Calculated properties

Compound; Symmetry; Theory; V_zz at the Li nucleus [×10²¹ V/m²]; Quadrupole asymmetry parameter for lithium; Magnitude of e²qQ/h at the Li site [MHz]; Frequency of the uppermost Li NQR line [MHz]; V_zz at the Ga nucleus [×10²¹ V/m²]; Quadrupole asymmetry parameter for gallium
LiGaSiO4; Pna21; r2SCAN; 0.107; 0.72; 0.103; 0.056; -1.24; 0.81